## ferroelectric orthorhombic hafnium(IV) oxide, yttrium atom occupying a hafnium lattice site neighboring a scandium atom occupying a hafnium lattice site (YHf–ScHf)
HSE06 hybrid DFT results
E_b (positive = bound) for Sc_{Hf}^-1 + Y_{Hf}^-1 → (Sc_{Hf}-Y_{Hf})^-2: -0.13 eV